Relaxed structures from a DFT study of Pd on Zn's site in MgZn3Se4 (P-43m)

They can include metastable forms and reference structures, such as a clean host or a free molecule. Learned potentials proposed many of the starting structures, and made any amorphous part.

A periodic cell (Mg6PdSe24Zn17, atomic moments summing to 1.6 μB), relaxed in r2SCAN:
48
Lattice="-5.7376 -5.7376 5.7376 -5.7376 5.7376 5.7376 -5.7376 0 -11.4751" pbc="T T T"
Se -7.228 -1.435 -9.98
Se -10.029 -1.487 -7.175
Se -7.366 1.481 -7.151
Zn -8.513 -2.847 -5.786
Mg -5.727 0.065 -5.795
Mg -11.486 -5.673 -5.679
Mg -11.501 -0.041 -5.686
Zn -8.704 2.885 -5.691
Se -9.836 -4.268 -4.328
Se -7.15 -1.435 -4.305
Se -10.044 1.452 -4.238
Pd -11.475 -3.015 -2.884
Zn -8.571 -0.005 -2.901
Zn -2.868 -0.006 -2.867
Zn -11.476 2.892 -2.869
Se -7.16 -4.262 -1.468
Se -9.956 -1.494 -1.521
Se -4.261 -1.475 -1.468
Se -12.91 1.456 -1.498
Se -7.205 1.476 -1.486
Se -9.987 4.301 -1.494
Zn -8.58 -2.873 -0.012
Mg -11.457 -0.04 -0.048
Mg -5.751 -0.005 -0.016
Zn -8.615 2.869 -0.016
Se -12.923 -1.493 1.439
Se -10.003 1.449 1.444
Se -9.987 -4.262 1.457
Se -7.206 -1.468 1.47
Se -4.316 1.475 1.468
Se -7.216 4.261 1.47
Zn -11.455 2.873 2.843
Zn -11.464 -2.876 2.853
Zn -5.752 -2.872 2.884
Zn -14.257 -0.01 2.859
Zn -8.609 -0.005 2.87
Zn -2.95 -0.003 2.881
Zn -5.758 2.874 2.893
Se -7.226 -4.258 4.284
Se -10.015 -1.467 4.267
Se -7.211 1.45 4.292
Se -4.328 4.301 4.307
Zn -8.639 -2.868 5.749
Mg -11.465 -0.003 5.757
Zn -8.597 2.871 5.751
Se -10.013 1.483 7.222
Se -7.275 -1.484 7.263
Zn -8.653 0.006 8.642

A periodic cell (Mg6PdSe24Zn17, charge +2), relaxed in r2SCAN:
48
Lattice="-5.7376 -5.7376 5.7376 -5.7376 5.7376 5.7376 -5.7376 0 -11.4751" pbc="T T T"
Se -7.222 -1.439 -9.979
Se -7.392 1.584 -7.251
Se -10.01 -1.483 -7.175
Zn -8.461 -2.787 -5.8
Mg -5.694 0.117 -5.847
Mg -11.501 -0.081 -5.67
Zn -8.764 2.952 -5.666
Mg -11.52 -5.622 -5.631
Se -7.097 -1.407 -4.342
Se -10.051 1.443 -4.253
Se -9.824 -4.159 -4.214
Se -13.074 -1.561 -4.136
Zn -8.501 0.036 -2.984
Pd -11.48 -2.942 -2.874
Zn -2.867 -0.005 -2.87
Zn -11.481 2.898 -2.865
Zn -5.728 2.86 -2.869
Se -9.89 -1.57 -1.601
Se -4.249 -1.478 -1.481
Se -12.909 1.445 -1.476
Se -7.228 1.475 -1.492
Se -9.993 4.297 -1.495
Mg -11.456 -0.083 -0.067
Zn -8.49 -2.969 0.02
Mg -5.765 -0.025 -0.045
Zn -8.617 2.871 0
Se -12.943 -1.486 1.442
Se -9.992 1.407 1.412
Se -9.992 -4.244 1.455
Se -7.213 -1.476 1.461
Se -4.378 1.465 1.484
Se -7.225 4.258 1.479
Zn -2.994 -0.035 2.795
Zn -11.399 2.869 2.807
Zn -5.745 -2.877 2.867
Zn -14.213 -0.039 2.948
Zn -8.606 -0.01 2.867
Zn -5.813 2.869 2.927
Se -7.221 -4.24 4.283
Se -10.003 -1.475 4.274
Se -7.22 1.407 4.323
Se -12.835 1.469 4.253
Se -4.384 4.331 4.34
Zn -8.724 -2.965 5.719
Zn -8.593 2.874 5.733
Mg -11.45 -0.024 5.781
Se -9.988 1.481 7.223
Zn -8.719 0.043 8.718

A periodic cell (Mg6PdSe24Zn17, charge +2, atomic moments summing to 1.5 μB), relaxed in r2SCAN:
48
Lattice="-5.7376 -5.7376 5.7376 -5.7376 5.7376 5.7376 -5.7376 0 -11.4751" pbc="T T T"
Se -7.2 -1.454 -9.992
Se -9.983 -1.455 -7.221
Se -7.289 1.571 -7.197
Zn -8.503 -2.794 -5.824
Mg -5.692 0.061 -5.766
Zn -8.714 2.938 -5.651
Se -9.937 -4.157 -4.276
Se -7.151 -1.447 -4.308
Se -10.034 1.431 -4.249
Pd -11.484 -2.846 -2.861
Zn -8.545 -0.005 -2.933
Zn -2.87 -0.026 -2.873
Zn -11.48 2.876 -2.865
Zn -5.755 2.862 -2.864
Se -7.154 -4.252 -1.473
Se -9.929 -1.553 -1.454
Se -4.252 -1.479 -1.465
Se -12.926 1.431 -1.484
Se -7.235 1.456 -1.481
Se -10.015 4.287 -1.484
Mg -11.486 -0.031 0.008
Mg -5.747 -0.015 -0.026
Zn -8.617 2.866 -0.007
Zn -8.501 -2.948 0.088
Se -9.993 1.437 1.441
Se -10.004 -4.255 1.49
Se -12.976 -1.454 1.488
Se -7.189 -1.462 1.484
Se -4.321 1.478 1.473
Se -7.223 4.254 1.465
Zn -2.907 0.003 2.797
Zn -11.417 2.869 2.84
Zn -5.72 -2.878 2.858
Zn -14.307 0.014 2.941
Zn -8.607 -0.008 2.871
Zn -5.791 2.867 2.893
Se -7.206 -4.26 4.242
Se -10.025 -1.466 4.256
Se -7.217 1.436 4.296
Se -4.33 4.287 4.31
Zn -8.71 -2.966 5.643
Mg -5.734 -0.035 5.735
Zn -8.596 2.866 5.739
Mg -5.784 -5.678 5.767
Mg -11.469 -0.015 5.765
Se -7.293 -1.565 7.194
Se -9.976 1.455 7.217
Zn -8.668 -0.013 8.669

A periodic cell (Mg6PdSe24Zn17, charge +4), relaxed in r2SCAN:
48
Lattice="-5.7376 -5.7376 5.7376 -5.7376 5.7376 5.7376 -5.7376 0 -11.4751" pbc="T T T"
Se -7.217 -1.466 -9.99
Se -7.295 1.561 -7.285
Se -10.003 -1.466 -7.197
Zn -8.518 -2.769 -5.787
Mg -5.692 0.068 -5.766
Mg -11.475 -0.018 -5.731
Zn -8.717 2.959 -5.667
Se -7.165 -1.429 -4.289
Se -10.032 1.455 -4.259
Se -9.963 -4.155 -4.157
Zn -8.518 0.073 -2.954
Zn -2.871 -0.003 -2.864
Zn -11.49 2.879 -2.857
Zn -5.759 2.878 -2.851
Pd -11.492 -2.808 -2.835
Zn -14.446 0.063 -2.762
Se -7.158 -4.247 -1.484
Se -9.918 -1.534 -1.52
Se -4.25 -1.466 -1.471
Se -7.241 1.487 -1.463
Se -10.026 4.271 -1.46
Se -12.944 1.461 -1.448
Mg -11.5 -0.015 0.019
Mg -5.75 -0.009 -0.029
Zn -8.617 2.876 0.032
Zn -8.486 -2.97 0.094
Mg -0.065 0.063 0.055
Se -10.014 -4.235 1.495
Se -12.982 -1.456 1.487
Se -7.206 -1.46 1.48
Se -9.996 1.439 1.458
Se -4.331 1.493 1.494
Se -7.228 4.27 1.484
Zn -2.958 -0.05 2.768
Zn -11.424 2.89 2.838
Zn -5.733 -2.873 2.861
Zn -8.608 -0.001 2.873
Zn -5.799 2.89 2.913
Zn -14.301 -0.038 2.99
Se -7.211 -4.239 4.264
Se -10.015 -1.458 4.265
Se -7.221 1.438 4.292
Se -4.332 4.308 4.314
Zn -8.736 -2.969 5.655
Zn -8.606 2.867 5.714
Mg -11.474 -0.01 5.776
Se -9.982 1.482 7.212
Se -7.31 -1.539 7.288

A periodic cell (Mg6PdSe24Zn17, charge -2), relaxed in r2SCAN:
48
Lattice="-5.7376 -5.7376 5.7376 -5.7376 5.7376 5.7376 -5.7376 0 -11.4751" pbc="T T T"
Zn -8.626 -0.015 -8.518
Se -7.262 1.438 -7.199
Se -10.027 -1.509 -7.15
Mg -5.772 0.035 -5.784
Zn -8.624 2.789 -5.776
Mg -11.448 -5.703 -5.688
Zn -8.592 -2.948 -5.701
Mg -11.507 -0.04 -5.677
Se -9.942 -4.311 -4.281
Se -7.184 -1.464 -4.272
Se -10.023 1.457 -4.24
Pd -11.471 -2.865 -2.886
Zn -5.759 -2.869 -2.869
Zn -2.868 -0.006 -2.87
Zn -11.476 2.866 -2.869
Zn -8.602 -0.018 -2.827
Se -7.206 -4.277 -1.47
Se -4.273 -1.47 -1.46
Se -12.929 1.458 -1.498
Se -7.164 1.501 -1.474
Se -9.994 4.28 -1.478
Se -9.938 -1.439 -1.448
Mg -11.448 -0.038 -0.056
Zn -8.602 -2.807 -0.021
Mg -5.741 0.011 0.012
Zn -8.615 2.866 -0.022
Se -9.98 -4.28 1.448
Se -12.925 -1.514 1.414
Se -1.486 -1.457 1.482
Se -7.192 -1.447 1.508
Se -10.021 1.482 1.462
Se -4.27 1.459 1.471
Se -7.204 4.266 1.459
Zn -11.459 -2.864 2.816
Zn -14.32 -0.022 2.785
Zn -5.759 -2.856 2.922
Zn -8.612 0.033 2.872
Zn -5.718 2.868 2.868
Se -10.03 -1.451 4.231
Se -7.234 -4.277 4.29
Se -7.195 1.481 4.275
Se -4.296 4.275 4.273
Mg -11.474 0.012 5.728
Zn -8.615 -2.806 5.759
Zn -8.598 2.868 5.756
Se -7.285 -1.435 7.186
Se -10.054 1.507 7.212
Zn -8.62 -0.012 8.566

A periodic cell (Mg6PdSe24Zn17, charge -1, atomic moments summing to 0.8 μB), relaxed in r2SCAN:
48
Lattice="-5.7376 -5.7376 5.7376 -5.7376 5.7376 5.7376 -5.7376 0 -11.4751" pbc="T T T"
Se -7.212 -1.427 -9.98
Zn -8.638 0.039 -8.565
Se -10.003 -1.472 -7.184
Se -7.348 1.498 -7.111
Zn -8.506 -2.872 -5.799
Mg -5.745 0.078 -5.784
Mg -11.471 -5.661 -5.691
Mg -11.518 -0.059 -5.691
Zn -8.709 2.866 -5.68
Se -9.863 -4.245 -4.371
Se -7.153 -1.448 -4.293
Se -10.047 1.423 -4.223
Pd -11.477 -3.021 -2.874
Zn -2.87 -0.003 -2.87
Zn -11.475 2.872 -2.87
Zn -5.754 2.862 -2.912
Zn -8.61 -0.072 -2.843
Se -7.176 -4.26 -1.46
Se -4.264 -1.47 -1.461
Se -12.903 1.424 -1.517
Se -7.209 1.473 -1.49
Se -10.004 4.311 -1.494
Se -9.93 -1.527 -1.42
Zn -8.542 -2.835 0.036
Mg -11.437 -0.057 -0.044
Mg -5.753 0.006 -0.007
Zn -8.618 2.879 -0.034
Se -12.95 -1.474 1.447
Se -10.006 1.471 1.443
Se -9.979 -4.261 1.464
Se -7.166 -1.447 1.523
Se -4.301 1.476 1.459
Se -7.215 4.265 1.462
Zn -14.313 0.038 2.827
Zn -5.725 -2.874 2.911
Zn -8.611 0.023 2.872
Zn -11.467 2.868 2.854
Zn -5.747 2.868 2.883
Se -10.054 -1.448 4.22
Se -7.235 -4.262 4.274
Se -7.21 1.472 4.296
Se -4.326 4.289 4.293
Zn -8.672 -2.836 5.7
Mg -11.466 0.007 5.748
Zn -8.599 2.882 5.771
Se -7.286 -1.531 7.162
Se -10.007 1.473 7.228
Zn -8.604 -0.07 8.581

A periodic cell (Mg6PdSe24Zn17, charge +1, atomic moments summing to 0.8 μB), relaxed in r2SCAN:
48
Lattice="-5.7376 -5.7376 5.7376 -5.7376 5.7376 5.7376 -5.7376 0 -11.4751" pbc="T T T"
Se -7.2 -1.396 -9.983
Se -9.977 -1.443 -7.222
Se -7.391 1.604 -7.084
Zn -8.437 -2.789 -5.879
Mg -5.717 0.106 -5.766
Mg -11.492 -5.632 -5.702
Mg -11.481 -0.073 -5.695
Zn -8.772 2.95 -5.588
Se -9.817 -4.139 -4.383
Se -7.14 -1.427 -4.316
Se -12.958 -1.612 -4.21
Se -10.072 1.433 -4.209
Pd -11.474 -3.165 -2.866
Zn -8.595 -0.052 -2.908
Zn -2.867 -0.007 -2.865
Zn -11.475 2.928 -2.863
Zn -5.752 2.864 -2.856
Zn -14.355 -0.049 -2.822
Se -7.136 -4.242 -1.464
Se -9.996 -1.61 -1.516
Se -4.245 -1.474 -1.458
Se -12.875 1.433 -1.519
Se -7.25 1.45 -1.49
Se -10.008 4.341 -1.482
Zn -8.539 -2.916 0.039
Mg -11.469 -0.071 -0.03
Mg -5.754 -0.004 -0.025
Zn -8.626 2.878 -0.02
Se -10.001 1.434 1.428
Se -9.994 -4.244 1.49
Se -7.195 -1.464 1.473
Se -12.969 -1.447 1.498
Se -4.337 1.493 1.472
Se -7.227 4.263 1.467
Zn -2.911 0.064 2.837
Zn -11.42 2.884 2.832
Zn -5.715 -2.871 2.863
Zn -8.606 -0.005 2.872
Zn -14.295 0.062 2.909
Zn -5.79 2.881 2.911
Se -7.213 -4.242 4.254
Se -10.016 -1.464 4.274
Se -7.208 1.43 4.317
Se -4.335 4.309 4.322
Zn -8.67 -2.918 5.706
Mg -11.458 -0.001 5.773
Zn -8.577 2.883 5.761
Se -9.958 1.455 7.232

A periodic cell (Mg6PdSe24Zn17, charge +1, atomic moments summing to 2.3 μB), relaxed in r2SCAN:
48
Lattice="-5.7376 -5.7376 5.7376 -5.7376 5.7376 5.7376 -5.7376 0 -11.4751" pbc="T T T"
Se -7.258 1.455 -7.189
Zn -8.567 -2.83 -5.764
Mg -5.699 0.002 -5.741
Zn -8.648 2.907 -5.711
Se -9.965 -4.274 -4.28
Se -7.189 -1.456 -4.278
Se -10.012 1.465 -4.271
Pd -11.482 -2.867 -2.864
Zn -8.562 0.035 -2.908
Zn -2.869 -0.009 -2.869
Zn -11.478 2.866 -2.867
Zn -5.733 2.862 -2.867
Se -7.184 -4.267 -1.472
Se -9.956 -1.457 -1.465
Se -4.264 -1.474 -1.473
Se -12.943 1.464 -1.465
Se -7.204 1.472 -1.467
Se -10.002 4.26 -1.477
Zn -8.562 -2.908 0.026
Mg -11.486 0.006 0.009
Mg -5.739 -0.011 -0.01
Mg -0.042 0.004 0.006
Zn -8.606 2.863 0.005
Se -10.001 -4.262 1.472
Se -12.943 -1.47 1.469
Se -7.205 -1.468 1.469
Se -9.999 1.457 1.464
Se -4.292 1.471 1.471
Se -7.214 4.262 1.473
Zn -2.905 -0.025 2.829
Zn -5.742 -2.875 2.865
Zn -14.31 -0.022 2.908
Zn -8.607 -0.01 2.868
Zn -11.457 2.865 2.86
Zn -5.756 2.867 2.876
Se -7.213 -4.261 4.265
Se -10.011 -1.467 4.267
Se -4.275 -1.47 4.272
Se -7.214 1.458 4.272
Se -4.29 4.283 4.281
Zn -8.652 -2.907 5.708
Mg -11.477 -0.012 5.75
Mg -5.731 0.007 5.729
Zn -8.608 2.862 5.729
Se -7.26 -1.457 7.201
Se -10.01 1.472 7.202
Se -7.214 4.26 7.214
Zn -8.652 0.034 8.643

A periodic cell (Mg6PdSe24Zn17, charge +3, atomic moments summing to 0.7 μB), relaxed in r2SCAN:
48
Lattice="-5.7376 -5.7376 5.7376 -5.7376 5.7376 5.7376 -5.7376 0 -11.4751" pbc="T T T"
Se -7.209 -1.46 -9.986
Se -7.321 1.564 -7.273
Se -9.998 -1.474 -7.189
Zn -8.49 -2.783 -5.792
Mg -5.683 0.078 -5.803
Mg -11.525 -5.661 -5.663
Mg -11.48 -0.043 -5.711
Zn -8.718 2.954 -5.671
Se -7.131 -1.423 -4.312
Se -10.032 1.452 -4.267
Se -9.895 -4.169 -4.183
Zn -8.506 0.061 -2.975
Pd -11.48 -2.862 -2.862
Zn -2.865 -0.007 -2.869
Zn -11.477 2.882 -2.862
Zn -5.731 2.86 -2.857
Zn -14.443 0.06 -2.76
Se -9.902 -1.545 -1.554
Se -4.246 -1.473 -1.477
Se -12.922 1.451 -1.458
Se -7.228 1.476 -1.478
Se -10.001 4.276 -1.478
Mg -11.473 -0.042 -0.017
Mg -5.749 -0.019 -0.036
Zn -8.609 2.867 0.015
Zn -8.483 -2.97 0.058
Se -9.985 1.422 1.436
Se -9.998 -4.242 1.471
Se -12.95 -1.474 1.466
Se -7.206 -1.466 1.47
Se -4.346 1.477 1.493
Se -7.221 4.262 1.481
Zn -2.963 -0.05 2.774
Zn -11.401 2.874 2.822
Zn -5.737 -2.874 2.861
Zn -8.604 -0.007 2.873
Zn -5.803 2.879 2.92
Zn -14.242 -0.05 2.977
Se -7.206 -4.244 4.271
Se -10.004 -1.469 4.272
Se -7.218 1.425 4.307
Se -12.861 1.48 4.253
Se -4.341 4.315 4.323
Zn -8.724 -2.977 5.681
Zn -8.596 2.872 5.725
Mg -11.458 -0.018 5.78
Se -9.981 1.481 7.218
Se -7.315 -1.546 7.299

A periodic cell (Mg6PdSe24Zn17, charge -2), relaxed in r2SCAN with forces of up to 0.10 eV/Å left:
48
Lattice="-5.7376 -5.7376 5.7376 -5.7376 5.7376 5.7376 -5.7376 0 -11.4751" pbc="T T T"
Zn -8.625 -0.017 -8.521
Se -10.032 -1.521 -7.162
Se -7.231 1.45 -7.249
Mg -5.79 0.02 -5.804
Zn -8.618 2.756 -5.806
Mg -11.477 -5.714 -5.683
Zn -8.588 -2.953 -5.72
Mg -11.508 -0.094 -5.651
Se -9.929 -4.335 -4.308
Se -7.192 -1.471 -4.281
Se -10.018 1.437 -4.26
Pd -11.467 -2.83 -3.024
Zn -5.765 -2.882 -2.883
Zn -2.882 -0.009 -2.875
Zn -11.475 2.847 -2.888
Zn -5.74 2.842 -2.935
Zn -8.619 -0.041 -2.83
Se -7.219 -4.293 -1.483
Se -9.964 -1.471 -1.469
Se -4.282 -1.486 -1.471
Se -12.935 1.44 -1.514
Se -7.182 1.475 -1.477
Se -10.003 4.262 -1.49
Mg -11.454 -0.059 -0.065
Zn -8.618 -2.82 -0.034
Mg -5.761 -0.021 0.007
Zn -8.625 2.854 -0.028
Se -9.995 -4.299 1.43
Se -12.93 -1.542 1.399
Se -7.219 -1.463 1.507
Se -1.5 -1.477 1.484
Se -4.305 1.432 1.476
Se -10.029 1.463 1.454
Se -7.222 4.248 1.464
Zn -14.322 -0.049 2.772
Zn -5.787 -2.862 2.924
Zn -8.631 0.016 2.882
Zn -5.746 2.849 2.883
Se -10.066 -1.472 4.22
Se -7.256 -4.288 4.294
Se -7.209 1.449 4.294
Se -4.326 4.254 4.285
Zn -8.67 -2.844 5.746
Mg -11.498 -0.006 5.728
Zn -8.614 2.854 5.758
Se -7.365 -1.437 7.157
Se -10.083 1.498 7.214
Zn -8.668 -0.026 8.579

A periodic cell (Mg6PdSe24Zn17, charge -2), relaxed in r2SCAN with forces of up to 0.11 eV/Å left:
48
Lattice="-5.7376 -5.7376 5.7376 -5.7376 5.7376 5.7376 -5.7376 0 -11.4751" pbc="T T T"
Zn -8.64 0.004 -8.508
Se -7.289 1.458 -7.165
Se -10.034 -1.493 -7.132
Mg -5.758 0.051 -5.795
Mg -11.441 -5.685 -5.654
Zn -8.651 2.816 -5.747
Zn -8.646 -2.943 -5.648
Se -7.162 -1.46 -4.292
Se -10.054 -4.211 -4.179
Se -10.043 1.454 -4.231
Zn -8.535 0.024 -2.87
Zn -2.874 -0.005 -2.862
Zn -11.497 2.865 -2.851
Pd -11.538 -2.582 -2.572
Se -4.287 -1.478 -1.474
Se -12.988 1.479 -1.481
Se -7.137 1.529 -1.479
Se -10 4.284 -1.487
Se -9.752 -1.38 -1.384
Mg -11.536 -0.173 -0.201
Zn -8.515 -2.853 0.012
Mg -5.742 0.01 0.004
Zn -8.642 2.845 -0.025
Se -9.971 -4.268 1.446
Se -12.959 -1.494 1.439
Se -10.072 1.428 1.391
Se -1.501 -1.451 1.495
Se -7.164 -1.442 1.531
Se -4.284 1.47 1.478
Se -7.229 4.253 1.462
Zn -11.442 -2.836 2.812
Zn -14.362 0.031 2.777
Zn -8.636 0.053 2.832
Zn -11.475 2.842 2.83
Zn -5.75 -2.852 2.944
Zn -5.742 2.87 2.881
Se -10.01 -1.443 4.229
Se -7.233 -4.281 4.301
Se -12.913 1.438 4.257
Se -7.228 1.486 4.273
Se -4.317 4.29 4.287
Mg -11.476 -0.017 5.736
Zn -8.614 -2.81 5.763
Mg -5.797 -0.025 5.795
Zn -8.618 2.88 5.761
Se -7.291 -1.431 7.199
Se -10.069 1.505 7.213
Zn -8.635 -0.01 8.57

A periodic cell (Mg12PdSe48Zn35, atomic moments summing to 1.5 μB), relaxed in r2SCAN:
96
Lattice="5.7376 11.4751 5.7376 5.7376 5.7376 -11.4751 -5.7376 11.4751 -5.7376" pbc="T T T"
Mg 0.03 17.265 -17.167
Zn 2.857 11.477 -14.331
Zn -0.002 14.371 -14.339
Se 1.472 15.784 -12.951
Se 4.265 12.921 -12.905
Mg -0.009 11.489 -11.473
Zn 2.86 14.361 -11.485
Mg -0.026 17.267 -11.515
Zn 2.898 20.096 -11.489
Mg 5.733 11.436 -11.421
Se 4.206 9.995 -9.959
Se 1.46 12.969 -10.021
Se -1.471 15.776 -10.021
Se 4.269 15.751 -10.014
Se 1.47 18.701 -10.035
Se 4.272 21.5 -10.006
Se 7.205 24.438 -9.994
Pd 5.74 8.489 -8.624
Zn -2.869 11.492 -8.606
Zn 2.824 11.49 -8.598
Zn 5.732 14.343 -8.614
Zn 0.012 14.383 -8.634
Zn 2.863 17.225 -8.628
Zn 8.622 17.22 -8.583
Zn 5.731 20.088 -8.61
Zn 2.863 22.966 -8.612
Se 7.257 9.992 -7.255
Se 4.128 7.244 -7.165
Se 1.427 10.031 -7.197
Se 4.266 12.936 -7.218
Se -1.435 12.965 -7.246
Se 7.203 15.747 -7.209
Se 1.483 15.758 -7.217
Se 4.259 18.689 -7.216
Se 10.017 18.702 -7.179
Se 1.466 21.491 -7.216
Se 7.191 21.487 -7.201
Se 4.265 24.438 -7.208
Mg 5.743 11.438 -5.785
Zn 2.873 14.338 -5.751
Zn -2.787 14.383 -5.775
Zn 2.865 2.878 -5.729
Zn -2.872 8.618 -5.734
Zn 2.781 8.645 -5.688
Mg -0.023 11.5 -5.727
Zn 8.613 14.37 -5.726
Mg 0.033 17.242 -5.747
Mg 5.722 17.213 -5.747
Zn 2.869 20.095 -5.745
Zn 8.576 20.082 -5.726
Se -1.446 9.985 -4.258
Se 4.26 10.014 -4.28
Se 7.197 12.937 -4.297
Se -4.101 12.953 -4.304
Se 1.469 12.955 -4.273
Se 4.26 15.743 -4.274
Se -1.425 15.774 -4.277
Se 1.476 18.709 -4.261
Se 7.168 18.687 -4.269
Se 4.26 21.496 -4.27
Se 1.434 7.199 -4.234
Se 10.003 15.787 -4.25
Zn 0.006 2.89 -2.852
Zn 2.868 5.749 -2.865
Zn 5.739 8.614 -2.888
Zn -2.798 11.474 -2.854
Zn 2.866 11.482 -2.874
Zn 5.728 14.334 -2.881
Zn 0.02 14.364 -2.864
Zn -2.831 17.231 -2.879
Zn 2.867 17.22 -2.875
Zn 8.55 17.22 -2.856
Zn 0.016 20.114 -2.852
Zn 5.712 20.091 -2.862
Zn -0.013 8.59 -2.828
Se 1.481 4.282 -1.451
Se 4.28 7.216 -1.475
Se 1.474 10.008 -1.468
Se 4.263 12.946 -1.469
Se -1.424 12.953 -1.455
Se 7.182 15.729 -1.465
Se 1.478 15.761 -1.461
Se -1.457 18.709 -1.458
Se 4.258 18.685 -1.462
Se 1.475 21.514 -1.45
Zn 2.874 8.609 -0.004
Mg 0.029 11.477 0.018
Mg 5.739 11.482 0.002
Zn 2.873 14.356 0.004
Mg 0.007 17.23 0.005
Mg 5.725 17.215 0.004
Se 1.477 7.208 1.469
Se 4.27 10.015 1.476
Se 1.485 12.955 1.485
Se 7.198 12.958 1.476
Se 4.263 15.754 1.485

A periodic cell (Mg12PdSe48Zn35, charge +2, atomic moments summing to 1.5 μB), relaxed in r2SCAN:
96
Lattice="5.7376 11.4751 5.7376 5.7376 5.7376 -11.4751 -5.7376 11.4751 -5.7376" pbc="T T T"
Zn 2.91 17.197 -14.296
Se 4.269 12.926 -12.94
Se 1.47 15.734 -12.949
Zn 2.871 14.341 -11.475
Mg 0.02 17.208 -11.472
Zn 2.91 20.059 -11.439
Se 4.245 9.987 -9.98
Se 1.466 12.935 -10.005
Se -1.481 15.748 -10.014
Se 4.267 15.736 -10.012
Se 1.469 18.68 -10.011
Se 4.276 21.487 -9.999
Pd 5.744 8.576 -8.589
Zn 2.843 11.514 -8.561
Zn -0.004 14.363 -8.616
Zn 5.736 14.353 -8.608
Zn 2.874 17.203 -8.612
Zn 0.009 20.073 -8.589
Zn 5.736 20.066 -8.607
Zn 2.86 22.947 -8.608
Zn 5.732 25.808 -8.607
Se 4.218 7.192 -7.219
Se 1.454 10.01 -7.21
Se 7.249 9.999 -7.22
Se -1.483 12.95 -7.207
Se 4.275 12.949 -7.204
Se 1.469 15.735 -7.212
Se 7.207 15.743 -7.209
Se 4.265 18.674 -7.214
Se 1.47 21.475 -7.205
Se 7.204 21.485 -7.206
Se 4.263 24.413 -7.211
Zn -2.835 14.406 -5.758
Zn 8.571 20.049 -5.765
Zn 2.844 8.67 -5.707
Mg -0.011 11.493 -5.727
Mg 5.721 11.478 -5.736
Zn 2.864 14.345 -5.733
Zn 8.598 14.347 -5.745
Mg 0.017 17.216 -5.741
Mg 5.727 17.207 -5.748
Mg 11.447 17.213 -5.744
Zn 2.868 20.072 -5.745
Mg 5.727 22.944 -5.739
Zn 2.87 25.812 -5.745
Se 1.47 7.208 -4.282
Se -1.474 10.002 -4.271
Se 4.282 10.001 -4.257
Se -4.23 12.941 -4.259
Se 1.474 12.938 -4.266
Se 7.209 12.932 -4.283
Se -1.45 15.743 -4.253
Se 4.268 15.738 -4.271
Se 10.002 15.736 -4.268
Se 1.469 18.683 -4.265
Se 7.187 18.685 -4.268
Se 4.253 21.485 -4.268
Zn 2.869 5.748 -2.873
Zn -0.005 8.613 -2.862
Zn 2.872 11.482 -2.857
Zn 0.032 14.346 -2.854
Zn 5.729 14.332 -2.886
Zn 2.863 17.209 -2.875
Zn 8.554 17.174 -2.915
Zn -2.821 17.258 -2.895
Zn 0.001 20.087 -2.875
Zn 5.705 20.087 -2.87
Zn 2.852 22.956 -2.877
Se 1.46 4.269 -1.474
Se 4.271 7.194 -1.469
Se 1.475 9.996 -1.476
Se -1.449 12.943 -1.459
Se 4.279 12.936 -1.47
Se 1.483 15.741 -1.466
Se 7.197 15.729 -1.474
Se -1.457 18.682 -1.457
Se 4.26 18.681 -1.472
Se 1.465 21.488 -1.463
Mg 0.022 5.748 0.006
Zn 2.878 8.603 -0.011
Mg 0.017 11.464 0.01
Mg 5.741 11.466 0.001
Zn 2.874 14.332 -0.006
Mg 0.012 17.203 0.003
Mg 5.728 17.215 -0.012
Zn 2.859 20.076 -0.006
Se 1.476 7.211 1.476
Se 4.268 9.999 1.468
Se 1.474 12.942 1.469
Se 7.202 12.95 1.465
Se 4.267 15.744 1.459
Se 1.469 18.681 1.47
Zn 2.867 11.469 2.86
Zn 5.729 14.348 2.85
Zn 2.867 17.206 2.858
Se 4.269 12.949 4.264
